B3LYP-D4/C-PCM gives the first intermediate in the aqueous cleavage of the Si-O bond of Si(OH)3-OH by two HF (3 further explicit waters, etchant at 1 mol/L, its parts already together, associative path; at this point: adduct) a Si–O distance to the leaving group of 1.685 Å, an interatomic distance between Si and F in the new bond of 1.738 Å and a ∠(new ligand–central atom–leaving group) of 90 deg.
LAK on r²SCAN geometries predicts that an O atom (bonded to 3 Ga; 2.91 Å from the defect) at an O vacancy (charge 0; the missing O was bonded to 3 Ga; nearest metals Ga at 1.4 Å, Ga at 1.5 Å, Ga at 2.3 Å, Ga at 3.2 Å and Ga at 3.6 Å) in amorphous Ga2O3 (remark: such values missed their lab check; a learned potential made the glass; the sign means little, as η is near 1) has a ¹⁷O quadrupole coupling constant (C_Q) of 4.80 MHz.
optB88-vdW//rev-vdW-DF2 predicts that the surface reaction Co(CH2CHCH2)(CO)3* + H* → Co(CO)3* + CH3CHCH2* on the Si-terminated CoSi2(111) surface (remark: the same calculation in rev-vdW-DF2 missed its lab check; an adsorbed state has a lower form, perhaps behind a barrier; the path may rise further; a lower path, on which other bonds change too, may exist; only an estimate, as no saddle converged) has a ΔE‡ from the separately adsorbed reactants of 0.92 eV.
harmonic transition-state theory on optB88-vdW//rev-vdW-DF2 gives SiHF2(ads) → SiF2(ads) + H(ads) on the W(110) surface (remark: the same calculation in rev-vdW-DF2 missed its lab check on barriers) a log10 of the forward rate constant in s⁻¹ at 200 °C of 12.3, a log10 of the forward rate constant in s⁻¹ at 300 °C of 12.4, a log10 of the forward rate constant in s⁻¹ at 400 °C of 12.6 and a log10 of the site-normalized backward rate constant in s⁻¹ at unit coverages, 300 °C of 11.0.
r²SCAN+rVV10 predicts that polar Pca2₁ ZrO2 containing Sc on 6.25% of cation sites together with compensating O-site vacancies on 1.56% of O sites ((111) film at -3% biaxial strain, one quasi-random Zr30Sc2O63 cell, uniform polarization reversal through the tetragonal structure) has a transition-state cell volume normalised by the number of cation sites of 33.11 Å³ and a calculated bandgap energy (at the transition state) of 4.04 eV.
harmonic transition-state theory on RPBE//rev-vdW-DF2 predicts that the reaction Al(CH3CH(CH2)CH3)2(iPr-amd)* → Al(CH3CH(CH2)CH3)(iPr-amd)* + CH3CH(CH2)CH3* on Al/Ni-terminated NiAl(110) (iPr-amd: N,N'-diisopropylacetamidinate) has a log10 of the site-normalized backward rate constant in s⁻¹ at unit coverages, 300 °C of 3.4 and a log10 γ at 300 °C, γ = reaction probability per gas-surface collision of -24.5.
HSE06 on r²SCAN geometries gives a Ga atom (neighbours O at 1.90, 1.91, 1.92, 1.95 and 2.12 Å; nearest metal In at 3.16 Å; 4.94 Å from the defect) at an O vacancy (charge +1; the missing O was bonded to 1 In, 1 Ga and 1 Zn; nearest metals Ga at 1.7 Å, Zn at 1.9 Å, In at 2.1 Å, In at 3.2 Å and Ga at 3.3 Å) in amorphous In-Ga-Zn oxide (In:Ga:Zn = 4:2:3) (remark: a learned potential made the glass; this form is never the stable one in HSE06) a s-channel spin population in the atom's projector augmented-wave sphere of 0.002 electrons, a p-orbital spin population in the atom's PAW sphere of 0.002 electrons and an on-site d spin population (PAW sphere) of 0.001 electrons.
optB88-vdW//rev-vdW-DF2 predicts that the reaction SiH3CH2CHCH2* → CH2CHCH2* + SiH3* on Co/Si-terminated CoSi(100) (remark: the same calculation in rev-vdW-DF2 missed its lab check; it probably has a faster way to split) has an energy barrier for the surface reaction from the adsorbed initial state of 1.07 eV and a transition-state energy referenced to the vapor-phase reactant of -1.02 eV.